DFT results

gaseous diisopropyltellurium (Te(iPr)2), C atom (bonded to H, 2 C and Te; one of 2 alike), isolated molecule / HSE06 ΔSCF on r2SCAN+rVV10 geometries (remark: its lab check passed, but lacked some of these elements) / core-level C 1s binding energy (from the vacuum level, calibrated to one measured line): 290.51 eV / core-level C 1s binding-energy shift (relative to C bonded to 4 H in gaseous CH4): -0.33 eV
beta-trisilicon tetranitride, Fe interstitial defect ($\mathrm{Fe_{i}}$), total magnetization (μB): 2 for q = 0, 3 for q = -1, metastable minimum for q = -1 / DD-r2SCAN (remark: such barriers missed their lab check, and real ones can be far lower) / classical capture barrier from the configuration-coordinate curves (electron capture at charge 0): 0.00 eV / Marcus capture barrier (electron capture at charge 0): 0.01 eV
amorphous InGaZnO_x (In/Ga/Zn molar ratio 2/1/3), O atom (bonded to 1 In and 3 Zn; 3.58 Å from the defect) at an O vacancy holding one H (charge +1; as H on metal; the missing O was bonded to 2 In, 1 Ga and 1 Zn; nearest metals In at 2.1 Å, In at 2.3 Å, Ga at 2.3 Å, Zn at 3.0 Å and Zn at 3.4 Å) / r²SCAN (remark: not checked against measurements; a learned potential made the glass; without the cell's charged background, about 0.2 eV higher per unit of positive charge; with the core hole its sign may differ) / initial-state O 1s binding-energy shift (relative to its element's mean in the defect-free film): 0.52 eV / initial-state O 1s binding-energy shift (relative to the same atom without the defect): 0.03 eV
gas-phase dissociative electron attachment e⁻ + iPr-amd → CH3CHNC(CH3)NCH(CH3)2⁻ + CH3, parent molecule: the neutral radical of the N,N'-diisopropylacetamidinato ligand / PBE0-D3(BJ)//ωB97X-D3(BJ) (remark: not checked against measurements) / thermochemical threshold energy at 0 K: 1.05 eV
α-cristobalite SiO2(101) with 4.9 single silanols per nm², reaction O-MoCl4* + NH3 → O-MoCl3(NH2)* + HCl (co-reactant's ligand exchange; following O-H* + MoCl5 → O-MoCl4* + HCl; the grafted Mo is bonded to one O of the surface), 1.63 nm² cell / RPBE//r2SCAN+rVV10 (remark: r2SCAN+rVV10 missed its lab check on barriers) / activation barrier (from the adsorbed state): 1.06 eV / transition-state energy (relative to the separated reactants): 0.32 eV / reverse barrier (from the adsorbed products): 0.04 eV / overall barrier (largest rise from any state to a later one, desorption included): 1.14 eV
clean (001) surface of C54-type TiSi$_2$, tetrakis(dimethylamido)hafnium adsorbed on a full inhibitor layer of acetic acid (bound by AcOH → C2H3O2* + H*; 3.2 per nm²), less one molecule per cell,, 1.57 nm² surface unit cell / rev-vdW-DF2//r2SCAN+rVV10 (remark: not checked against measurements; the slab has a lower form) / molecular adsorption energy (negative if bound): -1.50 eV
Zr segregated at the Σ9 (221)[1$\bar{1}$0] symmetric tilt grain boundary in bcc Mo, 0.89 nm² per solute atom / GGA-PBEsol (remark: the same calculation in r2SCAN missed its lab check) / segregation energy from a substitutional site in bulk Mo (negative if bound) (most stable site): -1.35 eV
amorphous InGaZnO_x (In/Ga/Zn molar ratio 1/1/4), Zn atom (bonded to 4 O; 3.85 Å from the defect) at an O vacancy holding one H (charge +1; as H on metal; the missing O was bonded to 2 Ga and 1 Zn; nearest metals Zn at 1.9 Å, Ga at 1.9 Å, Ga at 1.9 Å, Ga at 3.2 Å and Ga at 3.4 Å) / r²SCAN (remark: not checked against measurements; a learned potential made the glass; without the cell's charged background, about 0.2 eV higher per unit of positive charge; with the core hole its sign may differ) / initial-state Zn 1s binding-energy shift (relative to its element's mean in the defect-free film): -0.19 eV / initial-state Zn 1s binding-energy shift (relative to the same atom without the defect): 0.02 eV
splitting of chemisorbed CH$_2$CN into adsorbed CHCN and a hydrogen adatom on Al-terminated RuAl(100) / rev-vdW-DF2 (remark: not checked against measurements) / reaction energy (each species adsorbed separately): 0.45 eV
unsupported slab model of β-Ga$_2$O$_3$(001) built from 6 cation layers of the C2/m crystal, 2×1 slab with H$_2$O adsorbed on both sides, 1 per 37 Å² on each, indexed to a 12.2 × 3.0 × 5.8 Å cell / one-shot HSE06 on r2SCAN+rVV10 orbitals and geometries (remark: not checked against measurements; sensitive to the arrangement of H; the k-mesh can miss a band edge) / ionisation energy (mean of both faces): 7.60 eV / electron affinity (mean of both faces): 3.80 eV / calculated band gap (counting any surface states): 3.8 eV
Te-doped polar orthorhombic Hf$_{0.5}$Zr$_{0.5}$O$_2$ (Pca2₁) with Te on 12.5% of cation sites, cell and ions relaxed to zero stress, single Hf$_{14}$Zr$_{14}$Te$_4$O$_{64}$ SQS cell / LDA (remark: not checked against measurements) / mean optical permittivity: 5.67
diamond cubic elemental silicon (Fd$\bar{3}$m, no. 227), Fe interstitial defect ($\mathrm{Fe_{i}}$), charge 0, spin 1, about Td symmetry, nucleus: Si with 4 Si at 2.36 Å, 5.94 Å from the atom with the most spin, mean of 12 alike / HSE / net spin on the atom (in its Voronoi cell): 0.000 electrons
Ge–H bond scission in Ge(OH)$_3$-H by F⁻(aq), 3 additional explicit water molecules, 1 M etchant, associative mechanism / PBE0-D3(BJ)/SMD//B3LYP-D4 (remark: this method missed its lab check) / Gibbs energy of the reactant complex relative to the separated reactants (25 °C): 15.1 kJ/mol / Gibbs energy of the first transition state relative to the separated reactants (Ge-F forms, 25 °C): 34.5 kJ/mol / Gibbs energy of the first intermediate relative to the separated reactants (adduct, 25 °C): 30.7 kJ/mol / Gibbs energy of the second transition state relative to the separated reactants (Ge-H breaks, 25 °C): 136.0 kJ/mol / Gibbs energy of the second intermediate relative to the separated reactants (with the bond broken and a new group on the center, 25 °C): 125.0 kJ/mol / Gibbs energy of the third transition state relative to the separated reactants (2 H transfers, 25 °C): 135.2 kJ/mol
gas-phase dissociative electron attachment e⁻ + SiH3Ph → SiH2Ph + H⁻ / ωB97M-V//ωB97X-D3(BJ) (remark: not checked against measurements) / thermochemical threshold energy at 0 K: 3.10 eV
Rh (Fm-3m), Ni on Rh's site / r²SCAN (remark: it's magnetic in only some functionals) / relaxation volume (216-site supercell): -2.5 Å³ / distance from the defect atom to the nearest Rh atom: 2.67 Å / Bader charge of the Ni defect atom: 0.26 e / local magnetic moment of the Ni defect atom along the cell's: 0.82 μB
gas-phase reaction WO(OiPr)4 → W(O)H(OiPr)3 + Me2CO / transition-state theory on ωB97M(2)//PBE0-D3(BJ) (remark: not checked against measurements) / log10 of the high-pressure rate constant in s⁻¹ (200 °C): -6.3 / log10 of the high-pressure rate constant in s⁻¹ (300 °C): -2.8 / log10 of the high-pressure rate constant in s⁻¹ (400 °C): -0.4